Relaxed structures from a DFT study of interstitial H near the interface of SiO2 on 4H-SiC(11-20)

They can include metastable forms and reference structures, such as a clean host or a free molecule. Learned potentials proposed many of the starting structures, and made any amorphous part.

A periodic cell (C80H5O57Si106, charge -1), relaxed in r2SCAN:
248
Lattice="10.6618 0 0 0 10.0772 0 0.455 0.5969 26.1351" pbc="T T T"
C 8.113 2.099 0.544
Si 2.78 0.162 0.623
C 2.821 2.086 0.594
Si 6.344 2.773 0.731
C 6.373 4.649 0.709
Si 4.605 5.205 0.698
C 4.55 7.097 0.687
Si 6.344 7.655 0.727
C 1.056 9.513 0.749
C 6.399 9.543 0.678
Si 8.107 0.211 0.753
Si 1.019 2.64 0.775
C 0.933 4.533 0.78
Si 9.91 5.346 0.765
C 10.029 7.212 0.766
Si 1.143 7.673 0.899
Si 9.015 2.735 2.134
Si 0.112 0.176 2.224
Si 5.437 0.183 2.175
C 5.469 2.072 2.249
Si 3.705 2.688 2.18
C 3.694 4.569 2.229
Si 7.241 5.237 2.245
Si 9.037 7.771 2.248
C 3.661 9.634 2.203
C 0.116 2.061 2.268
C 9.02 4.624 2.257
Si 1.916 5.174 2.277
C 7.265 7.122 2.27
Si 3.709 7.726 2.26
C 9.008 9.658 2.26
C 1.973 7.045 2.382
Si 2.792 0.181 3.748
C 2.793 2.073 3.741
C 8.13 2.097 3.727
C 6.345 9.632 3.74
Si 8.118 0.204 3.77
Si 1.01 2.69 3.79
Si 6.348 2.701 3.771
C 1.015 4.571 3.813
C 6.35 4.588 3.787
Si 4.579 5.211 3.769
Si 9.904 5.22 3.792
C 4.604 7.112 3.787
C 9.912 7.12 3.798
Si 1.029 7.727 3.827
Si 6.373 7.745 3.782
C 1.021 9.618 3.77
Si 0.127 0.177 5.308
Si 5.457 0.181 5.286
C 0.124 2.068 5.328
C 5.46 2.074 5.314
Si 3.682 2.695 5.287
Si 9.012 2.703 5.288
C 3.686 4.585 5.313
C 9.015 4.589 5.326
Si 1.91 5.212 5.331
Si 7.239 5.219 5.314
C 7.248 7.115 5.324
Si 3.694 7.735 5.31
Si 9.019 7.741 5.319
C 3.682 9.625 5.297
C 9.008 9.633 5.312
C 1.918 7.108 5.355
Si 2.793 0.177 6.835
Si 8.122 0.181 6.842
C 2.791 2.072 6.834
C 8.122 2.076 6.839
Si 6.345 2.697 6.847
Si 4.576 5.215 6.846
C 4.581 7.11 6.846
Si 6.355 7.737 6.844
C 6.346 9.626 6.835
Si 1.013 2.695 6.86
C 1.02 4.583 6.871
C 6.351 4.586 6.856
Si 9.906 5.218 6.854
C 9.911 7.114 6.859
Si 1.024 7.735 6.87
C 1.015 9.624 6.854
C 5.454 2.072 8.391
C 10.784 2.073 8.408
Si 3.676 2.693 8.372
Si 9.008 2.698 8.382
C 3.687 4.582 8.389
C 9.018 4.586 8.39
Si 1.912 5.214 8.401
Si 7.242 5.216 8.385
C 1.916 7.111 8.404
C 7.247 7.111 8.378
Si 3.691 7.732 8.374
Si 9.022 7.737 8.386
C 3.679 9.621 8.378
C 9.01 9.626 8.385
Si 5.455 10.255 8.373
Si 10.786 10.256 8.391
C 2.783 2.065 9.905
C 8.116 2.072 9.925
Si 6.339 2.694 9.931
C 1.026 4.583 9.945
C 6.356 4.582 9.928
Si 4.581 5.211 9.923
Si 9.913 5.215 9.92
C 4.587 7.105 9.9
C 9.92 7.11 9.921
Si 1.029 7.736 9.934
Si 6.363 7.734 9.904
C 1.008 9.628 9.935
C 6.341 9.625 9.913
Si 2.786 10.25 9.915
Si 8.119 10.254 9.918
Si 1.009 2.696 9.951
Si 3.663 2.686 11.435
C 7.278 7.109 11.424
Si 3.7 7.719 11.427
Si 5.438 10.259 11.446
C 5.439 2.073 11.476
C 10.769 2.085 11.516
Si 8.999 2.696 11.463
C 3.693 4.568 11.464
C 9.032 4.584 11.456
Si 1.926 5.215 11.48
Si 7.254 5.213 11.455
C 1.926 7.109 11.464
Si 9.049 7.74 11.456
C 3.672 9.61 11.455
C 9.003 9.626 11.456
Si 10.777 10.262 11.478
C 2.73 2.042 12.917
C 4.644 7.043 12.896
Si 6.381 7.743 12.926
C 8.08 2.05 12.996
Si 6.328 2.695 13.03
C 6.375 4.576 13.01
Si 4.595 5.166 13.008
Si 9.949 5.234 12.972
C 9.956 7.116 13
Si 1.073 7.746 13.019
C 0.992 9.623 13.015
C 6.301 9.635 12.972
Si 2.756 10.239 12.989
Si 8.081 10.23 12.989
Si 1.013 2.728 13.07
C 1.08 4.625 13.056
Si 3.563 2.604 14.44
Si 8.968 2.73 14.448
C 7.265 7.163 14.449
Si 3.856 7.688 14.397
C 9.033 4.609 14.478
Si 7.285 5.306 14.483
C 2.074 7.208 14.545
Si 9.021 7.698 14.523
C 3.709 9.529 14.475
C 8.986 9.556 14.472
Si 10.696 10.212 14.525
C 5.349 2.049 14.55
C 10.714 2.033 14.598
C 3.725 4.505 14.604
Si 1.99 5.329 14.611
Si 5.435 10.236 14.553
H 8.492 9.927 15.379
H 2.87 2.084 15.635
O 4.777 7.281 15.721
O 0.956 5.045 15.835
O 6.441 5.005 15.847
O 9.704 6.911 15.842
O 3.061 9.484 15.809
O 6.197 9.496 15.799
O 5.476 2.686 15.871
Si 10.008 5.3 15.923
Si 6.319 7.85 15.906
O 0.561 9.454 15.876
O 8.435 2.335 15.964
O 0.323 2.419 16.01
Si 5 4.278 16.001
Si 1.792 8.403 15.989
Si 9.663 2.78 16.963
O 9.592 4.405 17.226
O 7.1 7.525 17.253
O 1.699 7.603 17.377
O 4.413 4.581 17.461
O 9.639 2.006 18.343
Si 7.304 7.714 18.869
Si 4.617 4.201 19.015
Si 1.792 7.729 18.994
O 8.747 8.415 19.113
O 3.344 8.076 19.243
O 3.956 2.77 19.28
O 6.005 8.6 19.281
O 6.184 4.173 19.375
H 7.257 6.362 19.384
O 0.687 8.804 19.461
O 4.191 10.387 19.747
O 1.522 6.351 19.818
Si 9.343 1.955 19.936
O 3.898 5.294 19.944
Si 4.57 8.846 19.947
Si 9.88 8.964 20.152
Si 3.462 1.615 20.279
O 1.841 1.665 20.301
O 7.856 2.445 20.274
O 9.571 10.53 20.402
O 10.315 2.967 20.723
Si 6.949 3.689 20.721
Si 2.551 5.56 20.801
Si 1.134 2.742 21.299
O 1.883 4.178 21.275
O 7.754 4.931 21.367
O 4.624 8.419 21.494
O 7.65 7.629 21.57
O 9.952 8.306 21.615
O 3.795 1.809 21.841
O 5.894 3.243 21.833
O 3.025 6.418 22.098
Si 7.223 6.22 22.183
O 5.63 6.125 22.461
Si 4.398 7.191 22.507
Si 5.068 2.203 22.732
O 1.108 2.186 22.825
Si 8.812 8.139 22.817
O 5.923 0.895 23.045
O 7.928 9.425 23.286
O 8.146 6.536 23.538
Si 7.203 0.576 23.992
O 8.134 1.908 23.963
O 10.055 3.671 24.016
O 4.37 7.836 23.974
O 10.009 8.184 24.026
O 4.561 2.909 24.076
Si 0.882 3.069 24.162
O 2.226 3.995 24.332
O 7.586 4.392 24.484
Si 8.673 3.206 24.77
Si 3.638 3.674 25.136
Si 7.867 5.893 25.239
Si 3.947 8.347 25.427
Si 10.247 8.935 25.4
O 6.447 10.473 25.449
O 4.291 5.115 25.536
O 0.938 9.912 25.526
O 3.847 9.986 25.488
O 9.434 5.609 25.634
O 7.526 7.519 25.6
O 9.137 10.107 25.584
O 0.777 2.429 25.652
O 2.463 7.729 25.741
H 6.002 2.847 25.763
H 1.911 5.521 26.04

A periodic cell (C80H5O57Si106, charge +1), relaxed in r2SCAN:
248
Lattice="10.6618 0 0 0 10.0772 0 0.455 0.5969 26.1351" pbc="T T T"
C 8.108 2.123 0.513
Si 2.806 0.161 0.621
C 2.823 2.083 0.586
C 6.424 9.526 0.61
Si 8.124 0.218 0.709
Si 4.573 5.193 0.719
C 4.556 7.083 0.658
C 10.05 7.226 0.737
Si 6.348 7.63 0.66
Si 1.018 2.639 0.768
Si 6.332 2.73 0.767
C 0.936 4.534 0.771
C 6.338 4.601 0.813
Si 9.924 5.356 0.785
C 1.088 9.519 0.752
Si 1.176 7.674 0.887
Si 9.023 2.736 2.138
Si 0.129 0.176 2.223
Si 5.449 0.156 2.159
Si 3.699 2.674 2.187
C 3.686 4.557 2.235
C 7.271 7.113 2.216
Si 9.047 7.776 2.234
C 3.676 9.621 2.191
C 9.017 9.664 2.221
C 5.463 2.043 2.252
C 0.12 2.06 2.258
C 9.029 4.626 2.265
Si 1.913 5.167 2.287
Si 7.251 5.229 2.309
Si 3.72 7.718 2.252
C 1.984 7.037 2.368
Si 2.802 0.172 3.747
C 2.795 2.064 3.737
C 8.134 2.093 3.715
C 6.358 9.621 3.719
Si 8.128 0.2 3.755
Si 1.013 2.685 3.793
Si 6.352 2.687 3.781
C 1.018 4.566 3.814
C 6.35 4.577 3.81
Si 4.578 5.204 3.782
Si 9.911 5.218 3.806
C 4.612 7.104 3.773
C 9.916 7.12 3.78
Si 1.036 7.724 3.822
Si 6.379 7.737 3.763
C 1.029 9.614 3.761
Si 0.133 0.173 5.307
Si 5.464 0.171 5.283
C 0.129 2.063 5.322
C 5.464 2.064 5.312
Si 3.685 2.688 5.292
Si 9.018 2.698 5.29
C 3.688 4.578 5.315
C 9.019 4.585 5.329
Si 1.913 5.207 5.338
Si 7.243 5.213 5.335
C 1.922 7.103 5.346
C 7.253 7.109 5.307
Si 3.699 7.728 5.308
Si 9.024 7.739 5.315
C 3.689 9.617 5.289
C 9.014 9.63 5.295
Si 2.798 0.172 6.835
Si 8.127 0.177 6.838
C 2.795 2.066 6.832
C 8.126 2.071 6.834
C 4.584 7.104 6.841
Si 6.358 7.732 6.842
C 1.02 9.62 6.848
C 6.351 9.62 6.829
Si 1.018 2.69 6.861
Si 6.349 2.691 6.853
C 1.022 4.579 6.871
C 6.353 4.58 6.866
Si 4.579 5.21 6.854
Si 9.91 5.214 6.861
C 9.913 7.111 6.852
Si 1.028 7.731 6.868
C 5.458 2.067 8.393
C 10.787 2.069 8.404
Si 3.68 2.689 8.374
Si 9.012 2.694 8.383
C 3.689 4.577 8.391
C 9.02 4.582 8.393
Si 1.914 5.211 8.404
Si 7.245 5.212 8.396
C 1.917 7.107 8.4
C 7.248 7.107 8.38
Si 3.693 7.728 8.375
Si 9.023 7.734 8.386
C 3.683 9.616 8.376
C 9.013 9.622 8.379
Si 5.459 10.249 8.375
Si 10.79 10.253 8.389
C 2.786 2.061 9.905
C 8.118 2.069 9.924
Si 1.012 2.693 9.949
Si 6.342 2.69 9.937
C 1.027 4.58 9.946
C 6.357 4.579 9.938
Si 4.582 5.207 9.927
Si 9.914 5.213 9.923
C 4.588 7.1 9.902
C 9.919 7.108 9.923
Si 1.029 7.733 9.931
Si 6.363 7.731 9.913
C 1.011 9.625 9.933
C 6.344 9.62 9.919
Si 2.789 10.246 9.915
Si 8.121 10.251 9.916
Si 3.665 2.682 11.435
C 7.276 7.107 11.445
Si 3.699 7.716 11.427
C 5.441 2.069 11.485
C 10.77 2.084 11.514
Si 9 2.694 11.46
C 3.692 4.564 11.467
C 9.031 4.582 11.461
Si 1.926 5.214 11.48
Si 7.254 5.21 11.467
C 1.925 7.107 11.463
Si 9.046 7.739 11.459
C 3.675 9.606 11.457
C 9.004 9.625 11.456
Si 5.44 10.254 11.455
Si 10.779 10.261 11.475
C 2.732 2.037 12.919
C 4.644 7.038 12.903
C 8.079 2.05 12.995
Si 6.326 2.689 13.039
C 6.373 4.573 13.031
Si 4.593 5.163 13.005
Si 9.945 5.235 12.973
C 9.947 7.117 13.01
Si 1.066 7.748 13.01
Si 6.379 7.742 12.951
C 0.994 9.623 13.016
C 6.302 9.632 12.993
Si 2.761 10.234 12.989
Si 8.081 10.23 12.987
Si 1.014 2.728 13.062
C 1.077 4.625 13.058
Si 3.558 2.591 14.442
Si 8.968 2.733 14.437
Si 3.848 7.682 14.395
C 9.032 4.614 14.487
Si 7.283 5.303 14.502
C 2.066 7.21 14.535
C 7.255 7.162 14.505
Si 9.016 7.708 14.531
C 3.718 9.524 14.483
C 8.982 9.562 14.474
Si 10.692 10.22 14.516
C 5.349 2.04 14.572
C 10.713 2.04 14.588
C 3.716 4.5 14.602
Si 1.98 5.331 14.604
Si 5.445 10.223 14.581
H 8.489 9.943 15.376
H 2.865 2.083 15.643
O 4.743 7.257 15.741
O 0.955 5.064 15.845
O 3.055 9.485 15.812
O 6.189 9.466 15.85
O 5.472 2.698 15.891
O 6.434 5.016 15.883
Si 10.008 5.32 15.921
O 9.686 6.929 15.869
O 0.553 9.471 15.877
O 8.437 2.344 15.964
O 0.332 2.438 16
Si 4.989 4.284 15.97
Si 6.278 7.819 15.956
Si 1.779 8.416 15.952
Si 9.672 2.81 16.93
O 9.586 4.428 17.232
O 1.673 7.61 17.345
O 6.898 7.47 17.434
O 4.388 4.606 17.451
O 9.651 2.056 18.331
Si 1.736 7.8 18.934
Si 7.144 8.105 18.905
Si 4.472 4.255 18.99
O 8.598 8.803 19.029
O 3.326 7.991 19.234
O 5.867 9.056 19.202
H 6.522 5.358 19.3
O 0.645 8.939 19.338
O 4.245 2.736 19.358
O 6.134 4.452 19.43
O 3.646 10.404 19.611
O 1.374 6.489 19.827
Si 9.318 2.096 19.895
O 3.664 5.233 19.929
Si 4.391 9.018 19.869
O 7.116 6.906 20.035
Si 9.854 9.19 20.008
O 7.75 2.465 20.139
O 1.793 2.155 20.198
Si 3.343 1.734 20.261
O 9.665 0.646 20.454
O 10.158 3.187 20.725
Si 6.921 3.652 20.788
Si 2.399 5.733 20.829
Si 0.986 3.016 21.317
O 7.746 4.871 21.383
O 9.788 8.392 21.398
O 4.587 8.673 21.433
O 1.647 4.477 21.475
Si 7.154 6.368 21.601
O 3.727 1.728 21.821
O 5.757 3.243 21.76
O 3.005 6.646 22.014
O 5.629 6.362 22.13
Si 4.394 7.392 22.402
Si 4.989 2.167 22.711
O 8.087 7.07 22.683
O 1.026 2.293 22.769
Si 9.023 8.385 22.819
O 5.94 0.918 22.972
O 8.043 9.624 23.097
Si 7.231 0.676 23.931
O 8.082 2.06 23.909
O 4.425 7.89 23.921
O 10.055 3.774 24.026
O 10.14 8.267 23.976
O 4.537 2.882 24.056
Si 0.87 3.129 24.159
O 2.241 4.01 24.323
O 7.605 4.583 24.419
Si 8.66 3.324 24.752
Si 3.639 3.666 25.141
Si 3.968 8.356 25.395
Si 10.304 8.982 25.416
O 6.491 10.474 25.368
O 4.326 5.096 25.524
Si 7.772 5.799 25.515
O 7.455 7.423 25.455
O 0.967 9.961 25.524
O 3.88 9.996 25.475
O 9.146 10.12 25.509
O 0.763 2.454 25.628
H 6.023 2.891 25.733
O 9.383 5.644 25.678
O 2.477 7.749 25.699
H 1.917 5.531 26.037

A periodic cell (C80H5O57Si106, net moment 1 μB), relaxed in r2SCAN:
248
Lattice="10.6618 0 0 0 10.0772 0 0.455 0.5969 26.1351" pbc="T T T"
Si 2.807 0.129 0.646
C 2.822 2.049 0.604
C 8.153 2.008 0.648
Si 6.384 2.701 0.743
Si 4.569 5.16 0.724
Si 9.874 5.302 0.728
C 4.561 7.054 0.682
C 10.046 7.172 0.732
Si 6.345 7.636 0.732
C 6.415 9.508 0.671
Si 8.132 0.139 0.79
Si 1.017 2.594 0.773
C 0.905 4.492 0.758
C 6.344 4.574 0.785
C 1.092 9.476 0.786
Si 1.175 7.628 0.893
Si 5.449 0.143 2.183
C 5.474 2.029 2.243
Si 3.706 2.646 2.191
Si 9.038 2.681 2.189
C 3.679 4.527 2.241
C 3.681 9.592 2.215
Si 0.136 0.131 2.251
C 0.133 2.016 2.278
C 9.023 4.58 2.251
Si 1.898 5.13 2.279
Si 7.248 5.19 2.299
C 7.275 7.075 2.26
Si 3.719 7.684 2.265
Si 9.057 7.717 2.251
C 9.035 9.594 2.276
C 1.983 6.998 2.379
C 2.806 2.032 3.749
C 6.361 9.592 3.74
Si 2.808 0.14 3.764
Si 8.135 0.158 3.785
C 8.14 2.054 3.752
Si 1.026 2.648 3.804
Si 6.357 2.656 3.783
C 1.019 4.528 3.817
C 6.35 4.544 3.808
Si 4.577 5.173 3.784
Si 9.913 5.177 3.797
C 4.614 7.072 3.788
C 9.926 7.073 3.795
Si 1.042 7.686 3.833
Si 6.383 7.705 3.786
C 1.038 9.576 3.785
Si 0.14 0.139 5.323
Si 5.469 0.143 5.295
C 0.135 2.03 5.335
C 5.469 2.035 5.318
Si 3.692 2.658 5.3
Si 9.022 2.665 5.309
C 3.691 4.547 5.322
C 9.022 4.551 5.329
Si 1.917 5.175 5.34
Si 7.246 5.181 5.333
C 7.259 7.078 5.324
Si 3.704 7.698 5.319
Si 9.031 7.702 5.325
C 3.695 9.587 5.305
C 9.022 9.593 5.319
C 1.929 7.07 5.356
C 2.801 2.038 6.841
C 4.591 7.077 6.85
C 6.357 9.592 6.839
Si 2.804 10.221 6.845
C 8.132 2.041 6.85
Si 1.024 2.661 6.87
Si 6.355 2.663 6.857
C 1.028 4.549 6.874
C 6.358 4.551 6.866
Si 4.584 5.182 6.858
Si 9.916 5.184 6.861
C 9.921 7.08 6.86
Si 1.035 7.702 6.876
Si 6.365 7.704 6.85
C 1.027 9.59 6.862
Si 8.134 10.224 6.852
C 5.463 2.043 8.396
C 10.793 2.044 8.413
Si 3.686 2.664 8.381
Si 9.018 2.669 8.392
C 3.695 4.553 8.396
C 9.027 4.557 8.394
Si 1.921 5.185 8.408
Si 7.252 5.187 8.395
C 1.925 7.081 8.406
C 7.257 7.082 8.382
Si 3.7 7.704 8.381
Si 9.031 7.707 8.391
C 3.69 9.592 8.384
C 9.02 9.596 8.39
Si 5.465 10.225 8.38
Si 10.796 10.227 8.399
C 2.792 2.04 9.911
C 8.124 2.047 9.93
Si 6.348 2.669 9.938
C 1.035 4.559 9.949
C 6.365 4.557 9.934
Si 4.59 5.186 9.931
Si 9.922 5.191 9.924
C 4.597 7.079 9.903
C 9.929 7.085 9.923
Si 1.038 7.711 9.937
Si 6.371 7.71 9.91
C 1.018 9.603 9.94
C 6.351 9.599 9.917
Si 2.795 10.225 9.921
Si 8.127 10.229 9.923
Si 1.018 2.671 9.957
Si 3.671 2.666 11.441
C 7.286 7.089 11.43
Si 3.708 7.698 11.429
Si 5.445 10.238 11.449
C 5.447 2.052 11.481
C 10.777 2.065 11.52
Si 9.007 2.677 11.466
C 3.702 4.547 11.471
C 9.04 4.564 11.458
Si 1.936 5.195 11.485
Si 7.263 5.193 11.461
C 1.935 7.089 11.465
Si 9.056 7.72 11.458
C 3.681 9.589 11.458
C 9.011 9.606 11.459
Si 10.785 10.243 11.481
C 2.739 2.026 12.924
C 4.653 7.024 12.898
Si 6.387 7.728 12.93
C 8.086 2.035 12.995
Si 6.334 2.679 13.034
C 6.383 4.559 13.017
Si 4.603 5.148 13.014
Si 9.959 5.219 12.972
C 9.962 7.101 13.001
Si 1.079 7.731 13.016
C 1 9.608 13.017
C 6.308 9.619 12.976
Si 2.764 10.223 12.991
Si 8.087 10.215 12.989
Si 1.021 2.713 13.073
C 1.089 4.609 13.059
Si 3.569 2.59 14.45
Si 8.974 2.722 14.44
Si 3.86 7.674 14.394
C 9.043 4.601 14.476
Si 7.296 5.294 14.485
C 2.08 7.196 14.539
C 7.271 7.152 14.46
Si 9.027 7.692 14.52
C 3.719 9.514 14.475
C 8.991 9.547 14.472
Si 10.701 10.205 14.523
C 5.356 2.037 14.557
C 10.718 2.024 14.598
C 3.734 4.492 14.617
Si 1.997 5.317 14.614
Si 5.441 10.225 14.554
H 8.498 9.919 15.378
H 2.877 2.07 15.644
O 4.776 7.265 15.723
O 0.961 5.043 15.839
O 9.704 6.914 15.847
O 3.067 9.471 15.806
O 6.202 9.485 15.803
O 5.489 2.675 15.879
O 6.459 4.998 15.856
Si 10.015 5.304 15.918
Si 6.312 7.841 15.901
O 0.565 9.451 15.875
O 8.431 2.335 15.956
O 0.32 2.418 16.012
Si 5.02 4.267 16.007
Si 1.793 8.396 15.969
Si 9.655 2.798 16.945
O 9.585 4.419 17.22
O 7.045 7.536 17.294
O 1.685 7.59 17.355
O 4.471 4.584 17.483
O 9.606 2.058 18.344
Si 7.288 8.036 18.818
Si 1.756 7.808 18.954
O 8.636 8.928 18.989
Si 4.634 4.313 19.056
O 3.323 8.094 19.217
O 5.944 8.852 19.222
O 0.663 8.943 19.33
O 4.088 2.866 19.418
O 6.204 4.385 19.495
H 7.056 5.945 19.518
O 3.942 10.473 19.579
O 7.528 6.757 19.755
Si 9.341 2.127 19.932
O 3.818 5.407 19.886
O 1.443 6.493 19.859
Si 4.481 8.999 19.869
Si 9.876 9.235 20
O 1.795 1.936 20.24
Si 3.394 1.709 20.274
O 7.802 2.466 20.262
O 9.749 0.688 20.483
O 10.257 3.23 20.67
Si 6.898 3.676 20.799
Si 2.521 5.718 20.798
Si 1.066 2.958 21.269
O 1.856 4.364 21.356
O 9.803 8.429 21.383
O 4.561 8.683 21.451
O 7.734 4.769 21.623
O 5.749 3.203 21.802
O 3.733 1.665 21.855
O 5.708 6.43 22.132
O 3.06 6.599 22.051
Si 4.435 7.39 22.407
Si 7.159 5.911 22.607
Si 4.997 2.125 22.729
O 1.027 2.301 22.759
O 8.289 7.003 22.792
Si 9.083 8.376 22.812
O 5.954 0.886 23.035
O 8.035 9.552 23.144
O 4.452 7.882 23.941
Si 7.24 0.606 23.977
O 8.148 1.954 24.005
O 10.236 8.334 23.953
O 4.533 2.829 24.09
O 10.044 3.72 24.101
O 6.981 5.341 24.118
Si 0.877 3.098 24.157
O 2.238 3.988 24.336
Si 8.739 3.155 24.935
Si 3.634 3.631 25.148
Si 3.981 8.331 25.407
Si 10.319 8.96 25.426
O 6.494 10.421 25.424
O 4.297 5.064 25.55
Si 7.684 5.879 25.472
O 3.879 9.97 25.503
O 0.79 2.398 25.626
O 9.295 5.617 25.614
O 7.522 7.524 25.564
O 0.982 9.931 25.562
O 9.151 10.074 25.579
H 6.107 2.844 25.693
O 2.491 7.714 25.714
H 1.901 5.479 26.028

A periodic cell (C80H5O57Si106, charge -1), relaxed in r2SCAN:
248
Lattice="10.6618 0 0 0 10.0772 0 0.455 0.5969 26.1351" pbc="T T T"
C 8.119 2.115 0.53
Si 2.817 0.145 0.615
C 2.844 2.068 0.58
C 6.426 9.521 0.611
Si 8.128 0.214 0.72
Si 4.585 5.183 0.711
C 4.557 7.072 0.652
Si 6.349 7.624 0.657
Si 1.038 2.63 0.767
Si 6.346 2.726 0.762
C 0.946 4.527 0.782
C 6.352 4.597 0.807
Si 9.933 5.351 0.789
C 10.06 7.218 0.768
C 1.097 9.51 0.764
Si 1.182 7.667 0.901
Si 9.032 2.73 2.138
Si 0.135 0.173 2.227
Si 5.458 0.151 2.158
Si 3.71 2.666 2.179
C 3.696 4.551 2.238
C 7.275 7.111 2.225
Si 3.729 7.71 2.246
Si 9.053 7.773 2.245
C 3.685 9.614 2.196
C 9.022 9.661 2.24
C 5.475 2.04 2.255
C 0.133 2.057 2.265
C 9.037 4.621 2.273
Si 1.923 5.162 2.289
Si 7.258 5.226 2.303
C 1.994 7.032 2.383
Si 2.809 0.168 3.747
C 2.804 2.061 3.739
C 8.143 2.092 3.725
C 6.364 9.62 3.727
Si 8.135 0.199 3.764
Si 1.021 2.682 3.796
Si 6.36 2.685 3.782
C 1.025 4.564 3.822
C 6.358 4.576 3.812
Si 4.585 5.201 3.781
Si 9.918 5.216 3.81
C 4.619 7.101 3.778
C 9.921 7.118 3.796
Si 1.044 7.721 3.83
Si 6.386 7.735 3.766
C 1.035 9.611 3.77
Si 0.14 0.173 5.314
Si 5.47 0.172 5.287
C 0.135 2.064 5.329
C 5.47 2.065 5.316
Si 3.691 2.687 5.293
Si 9.023 2.698 5.297
C 3.694 4.578 5.32
C 9.025 4.585 5.337
Si 1.919 5.207 5.343
Si 7.248 5.213 5.338
C 7.258 7.11 5.315
Si 3.706 7.728 5.312
Si 9.03 7.739 5.325
C 3.694 9.617 5.295
C 9.019 9.63 5.308
C 1.927 7.104 5.357
Si 2.803 0.174 6.842
Si 8.132 0.18 6.848
C 2.8 2.069 6.836
C 8.131 2.074 6.843
C 4.588 7.108 6.849
Si 6.363 7.735 6.85
C 6.355 9.623 6.835
Si 1.022 2.693 6.868
Si 6.353 2.694 6.859
C 1.027 4.582 6.878
C 6.358 4.583 6.87
Si 4.583 5.213 6.86
Si 9.914 5.217 6.87
C 9.918 7.114 6.863
Si 1.033 7.734 6.879
C 1.024 9.623 6.857
C 5.461 2.073 8.397
C 10.791 2.075 8.411
Si 3.683 2.694 8.382
Si 9.015 2.7 8.394
C 3.692 4.584 8.396
C 9.023 4.588 8.4
Si 1.917 5.216 8.414
Si 7.247 5.218 8.405
C 1.921 7.112 8.41
C 7.252 7.113 8.387
Si 3.698 7.734 8.387
Si 9.027 7.739 8.399
C 3.686 9.622 8.383
C 9.016 9.628 8.388
Si 5.463 10.255 8.383
Si 10.793 10.258 8.399
C 2.788 2.07 9.909
C 8.12 2.078 9.932
Si 6.344 2.699 9.946
C 6.36 4.588 9.943
Si 4.583 5.216 9.938
Si 9.915 5.221 9.937
C 4.59 7.11 9.912
C 9.921 7.116 9.931
Si 1.032 7.741 9.947
Si 6.366 7.739 9.926
C 1.012 9.633 9.94
C 6.345 9.629 9.922
Si 2.791 10.254 9.928
Si 8.123 10.259 9.929
Si 1.013 2.701 9.961
C 1.029 4.589 9.952
Si 3.666 2.694 11.446
Si 3.703 7.727 11.449
C 5.443 2.082 11.485
C 10.77 2.094 11.519
Si 9 2.705 11.478
C 3.694 4.577 11.47
C 9.031 4.593 11.468
Si 1.926 5.224 11.494
Si 7.254 5.223 11.481
C 1.927 7.118 11.475
C 7.276 7.12 11.452
Si 9.048 7.749 11.475
C 3.675 9.617 11.465
C 9.003 9.636 11.464
Si 5.441 10.265 11.464
Si 10.779 10.27 11.488
C 2.729 2.05 12.92
C 4.643 7.055 12.92
C 8.081 2.065 13.008
Si 6.328 2.709 13.048
C 6.374 4.59 13.033
Si 4.593 5.178 13.021
Si 9.941 5.248 12.992
C 9.95 7.131 13.014
Si 1.071 7.758 13.036
Si 6.381 7.754 12.974
C 0.992 9.634 13.02
C 6.298 9.647 12.991
Si 2.757 10.246 13.006
Si 8.077 10.243 13.004
Si 1.012 2.741 13.075
C 1.074 4.638 13.062
Si 3.561 2.614 14.446
Si 3.862 7.7 14.436
Si 8.968 2.751 14.465
C 9.025 4.629 14.498
Si 7.273 5.328 14.526
C 7.255 7.183 14.513
Si 9.012 7.718 14.548
C 3.706 9.54 14.498
C 8.982 9.575 14.48
Si 10.69 10.234 14.529
C 5.346 2.061 14.561
C 10.715 2.054 14.596
C 3.715 4.515 14.595
Si 1.986 5.345 14.62
C 2.073 7.223 14.559
Si 5.434 10.245 14.585
H 8.491 9.947 15.388
H 2.863 2.094 15.637
O 0.956 5.06 15.841
O 9.721 6.939 15.846
O 4.777 7.299 15.759
O 3.05 9.49 15.827
O 6.2 9.517 15.823
O 5.461 2.708 15.875
O 6.411 5.023 15.881
Si 10.01 5.332 15.941
O 0.556 9.489 15.877
O 0.339 2.446 16
O 8.453 2.351 15.984
Si 4.966 4.297 16.007
Si 6.32 7.874 16.025
Si 1.769 8.419 16.004
Si 9.69 2.812 16.968
O 9.597 4.433 17.233
O 4.272 4.582 17.422
O 1.607 7.621 17.383
O 7.081 7.596 17.398
O 9.732 2.073 18.36
H 7.47 9.924 18.729
O 9.014 8.277 18.924
Si 7.266 8.453 18.862
O 5.573 8.787 18.927
Si 4.451 4.142 18.965
Si 1.678 7.7 19.004
O 4.087 2.585 19.125
O 3.243 7.762 19.327
O 5.991 4.349 19.363
O 0.805 8.95 19.519
O 3.486 10.249 19.646
O 1.254 6.359 19.834
Si 4.299 8.871 19.824
Si 9.237 1.991 19.899
O 3.496 4.985 19.924
Si 9.913 9.025 20.001
O 7.73 2.53 20.063
Si 3.311 1.647 20.176
O 1.753 2.067 20.246
O 9.467 0.477 20.327
O 7.153 7.534 20.299
Si 6.88 3.792 20.596
Si 2.316 5.61 20.822
O 10.095 2.968 20.858
O 7.737 5.046 21.116
Si 0.952 2.907 21.36
O 4.518 8.627 21.422
O 1.515 4.408 21.547
Si 7.161 6.513 21.514
O 9.872 8.393 21.498
O 3.836 1.807 21.697
O 5.938 3.315 21.814
O 2.994 6.52 21.991
O 5.649 6.351 22.132
Si 4.371 7.319 22.348
Si 5.073 2.235 22.619
O 1.065 2.2 22.837
O 8.1 6.997 22.765
Si 9.021 8.319 22.842
O 5.947 0.936 22.969
O 8.043 9.569 23.165
Si 7.222 0.652 23.913
O 8.116 2.01 23.947
O 4.364 7.826 23.898
O 4.542 2.88 24.004
O 10.128 8.212 24.036
O 10.078 3.752 24.051
Si 0.888 3.092 24.169
O 2.239 3.999 24.358
O 7.621 4.547 24.435
Si 8.676 3.294 24.744
Si 3.667 3.644 25.104
Si 3.959 8.323 25.361
Si 10.313 8.963 25.43
O 6.49 10.472 25.378
O 4.339 5.073 25.531
Si 7.787 5.793 25.489
O 7.464 7.416 25.474
O 0.986 9.934 25.539
O 3.876 9.965 25.479
O 9.176 10.111 25.552
O 0.773 2.433 25.653
H 6.029 2.877 25.736
O 9.395 5.647 25.685
O 2.474 7.723 25.725
H 1.926 5.519 26.045
